Calculated properties

| Crystal | Symmetry | Theory | Calculated band-gap energy [eV] |
|---|---|---|---|
| CdCuLiGeS4 | No. 33 | HSE | 2.13 |